Computed values

Crystal; System; Functional; Remark; Adsorption energy of the intact molecule, negative when bound [eV]
amorphous SiO2 with 4.1 OH per nm²; "tricarbonyl(trimethylenemethane)ruthenium adsorbed on a full inhibitor layer of CF3COOH (bound by CF3COOH + OH* → C2O2F3* + H2O; 3.4 per nm²), less one molecule per cell,, 1.45 nm² cell"; r2SCAN+rVV10; "not checked against measurements; one patch of a glass that a learned potential made; the slab has a lower form"; -0.65
clean Ru(0001); "tetrakis(ethylmethylamido)hafnium adsorbed on a full inhibitor layer of ethanol (bound by EtOH → C2H5O* + ½ H2; 5.7 per nm²), less one molecule per cell,, lateral cell area: 1.57 nm²"; rev-vdW-DF2//r2SCAN+rVV10; not checked against measurements; -0.65